Computed values

According to mBJ, AgLiTaNbO6 (R3) has a mean electron effective mass of 1.53 m_e.

At the PBE+D3(BJ) level, Zn3Sb2S2Cl8 (C2/m) shows a mean electron effective mass of 0.75 m_e.

According to PBE, Ba3Ti2SnO9 (P4/mmm) has a mean electron effective mass of 0.67 m_e.

According to r²SCAN, Na3PS2Se2 (Fmm2) has a mean electron effective mass of 0.63 m_e.

At the r²SCAN level, ScYAlN3 (P3m1) shows a mean electron effective mass of 0.33 m_e.

At the LDA level, 1T-tin(IV) sulfide (+1.6% isotropic strain within the (0001) plane) shows a mean electron effective mass of 0.36 m_e.

At the PBEsol level, Ta2O5 (tantalum(V) oxide) (Cmmm) (remark: doubtful) shows a mean electron effective mass of 0.39 m_e.

At the LDA level, Cu2InAlO4 (C2/m) (+1.6% uniaxial strain along [010], other dimensions held) shows a mean electron effective mass of 0.53 m_e.

According to GFN1-xTB (tight binding), HfTi3O8 (Pm) (+1% biaxial strain in the (001) plane) (remark: doubtful: it relaxed to a cell whose proportions differ from the given one's by over 8%) has a mean electron effective mass of 2.58 m_e.

At the PBEsol level, Y3CdAlS7 (P63) (+1.5% biaxial strain in the (0001) plane) shows a mean electron effective mass of 0.55 m_e.

According to PBE+D3(BJ), ZnGaAlO4 (Imma) (-2.4% isotropic strain within the (001) plane) has a mean electron effective mass of 0.30 m_e.

At the PBE level, CsAuF2 (R-3m) shows a mean electron effective mass of 0.54 m_e.

At the PBE+D3(BJ) level, SrI2 (strontium diiodide) (Fm-3m) (+1.5% isotropic strain within the (001) plane) (remark: doubtful) shows a mean electron effective mass of 0.53 m_e.

At the PW91 level, Al4PAs3 (Cm) (on the lattice of Ga4PAs3) (remark: doubtful) shows a mean electron effective mass of 0.33 m_e.

At the LDA level, ReO3-type aluminum trifluoride (-2% isotropic strain within the (001) plane) shows a mean electron effective mass of 0.57 m_e.

According to PBEsol, ZnLaScO4 (I4mm) has a mean electron effective mass of 0.66 m_e.